First-principles data

Ca₆Co₉Ni₄Pb (No. 140) by DFT-r2SCAN => ΔH_f -0.10 eV/atom
Ti6Si2B (P-62m) by DFT-PBE => ΔH_f -0.66 eV/atom
ZnCr₂F₆ (No. 14) by DFT-r2SCAN => ΔH_f -2.64 eV/atom
AuGa2 (Fm-3m) by DFT-PBE => ΔH_f -0.24 eV/atom
Rh₃PtAl₄ (No. 139) by DFT-r2SCAN => ΔH_f -1.11 eV/atom
YCCl (No. 14) by r2SCAN+rVV10 => ΔH_f -1.50 eV/atom
NaAgSnSe₂ (No. 11) by HSEsol => ΔH_f -0.59 eV/atom
ThPb (No. 62) by DFT-r2SCAN => ΔH_f -0.43 eV/atom
Ni2PtH5 (I-4m2) by DFT-r2SCAN => ΔH_f 0.14 eV/atom
YAlC₄ (No. 141) by DFT-r2SCAN => ΔH_f -0.02 eV/atom
AgAuPS₃ (No. 5) by r2SCAN+D4 => ΔH_f -0.22 eV/atom
iron tetrapolyvanadate (No. 5) by r2SCAN+U => ΔH_f -2.10 eV/atom
ZrSF (No. 129) by DFT-PBE => ΔH_f -2.19 eV/atom
SrCaP2Se6 (P-1) by HSEsol => ΔH_f -1.07 eV/atom
Ca3Cu3Si4 (Cmcm) by DFT-r2SCAN => ΔH_f -0.47 eV/atom
Os₂ReO₆ (No. 136) by DFT-r2SCAN => ΔH_f -1.19 eV/atom
FeNi₃B₅ (No. 63) by DFT-r2SCAN => ΔH_f -0.15 eV/atom
LiTbO₂ (No. 12) by DFT-r2SCAN => ΔH_f -3.12 eV/atom
TiTa₃B₂N₂ (No. 59) by DFT-r2SCAN => ΔH_f -1.18 eV/atom
RaSc₂Se₄ (No. 62) by r2SCAN+rVV10 => ΔH_f -2.10 eV/atom
HfOsSi (P-62m) by DFT (LDA) => ΔH_f -0.63 eV/atom
RbZnUTe₃ (No. 63) by DFT-r2SCAN => ΔH_f -1.06 eV/atom
NaLa₂BiO₆ (No. 14) by DFT-r2SCAN => ΔH_f -2.54 eV/atom
Ca2LaCu (Pnma) by DFT-PBE => ΔH_f -0.03 eV/atom
Cs₃Sc₂Sb₃ (No. 189) by DFT-r2SCAN => ΔH_f -0.57 eV/atom
Mn2VWO6 (P1) by r2SCAN+U => ΔH_f -2.17 eV/atom
La₅Ni₈Cu₄ (No. 119) by DFT-r2SCAN => ΔH_f -0.14 eV/atom
Rb₂CoF₄ (No. 139) by r2SCAN+rVV10 => ΔH_f -2.74 eV/atom
SrMnTc₂O₆ (No. 7) by r2SCAN+U => ΔH_f -2.13 eV/atom
ThIn (No. 227) by DFT-PBEsol => ΔH_f 0.15 eV/atom
SrCdHf₂O₆ (No. 44) by r2SCAN+rVV10 => ΔH_f -3.26 eV/atom
Na₅CoO₄ (No. 5) by DFT-r2SCAN => ΔH_f -1.41 eV/atom